a-InGaZnO4 obtained at a quenching rate of 3 K ps⁻¹, O atom (bonded to 3 In and 1 Zn; 3.27 Å from the defect) at an O vacancy holding one H (charge -1; as H on metal; the missing O was bonded to 1 In, 1 Ga and 1 Zn; nearest metals Zn at 1.7 Å, In at 2.0 Å, Ga at 2.6 Å, Ga at 3.4 Å and Ga at 3.6 Å) / r²SCAN (remark: such values missed their lab check; a learned potential made the glass; metals trap two of the electrons, and in HSE06 such forms are almost never as stable as charge +1) / quadrupole coupling C_Q of ¹⁷O 2.42 MHz / field-gradient asymmetry η 0.39
ZrSi2 (zirconium disilicide) (Cmcm, no. 63), free-standing (010) nanofilm (thickness 3.96 nm), 26 atomic planes, Si termination top and bottom, bulk-truncated d_12(Si–Zr) = 2.14 Å, 300 K, I ∥ [100] / RPBE on rescaled r2SCAN geometries (remark: not checked against measurements) / ballistic conductance per width (Fermi level shifted by -0.2 eV) 17.2 G₀/nm / ballistic conductance per width (Fermi level shifted by -0.1 eV) 16.9 G₀/nm / ballistic conductance per width (Fermi level shifted by +0.1 eV) 18.9 G₀/nm / ballistic conductance per width (Fermi level shifted by +0.2 eV) 20.8 G₀/nm